Within r²SCAN+U, NiFeHfO5 (Pmmn) is found to have a volume of 10.7 Å³ per atom.